vdW-DF-cx gives PtGeS3 (Pnma) a theoretical density of 6.35 g/cm3 and an energy above the convex hull of competing phases of 100 meV/atom.
r²SCAN gives the barium iron oxide BaFe2O3 (I41/amd, No. 141) a bulk modulus B0 of 97 GPa.
r²SCAN predicts that the (1 0 0) face of intermetallic MnZn2 (Fd-3m, No. 227) has a work function φ of 4.1 eV.
r²SCAN gives ordered Cs2Te0.5S2.5 (P21/m, No. 11) an atomic volume of 45 A^3/atom.
r²SCAN predicts that intermetallic MnFeRu2Al2 (P4/mmm, No. 123) has a formation energy of -0.4 eV atom⁻¹.
r²SCAN predicts that the titanium aluminum carbide Ti4AlC3 (P63/mmc, No. 194) has a net spin moment of 0.0 μB per atom.
r2SCAN+DMFT at 600 K with a fixed double counting predicts that the lutetium iron silicide LuFe4Si2 (Pnnm, No. 58) (double counting: fixed, bands: r2scan, kelvin: 600) has a magnetic-ion contribution to the states at the poorer edge of the DMFT gap (0 if there is no gap or a wide band sets it) of 0.00 %.
r²SCAN gives HgIn2GeAs4 (I-42m, No. 121) a theoretical density of 6.18 g/cm3, an energy above the convex hull of competing phases of 31 meV/atom, a cohesive energy of the solid of 2.77 eV atom⁻¹ and a density of states at the Fermi energy of 0.00 per eV per atom.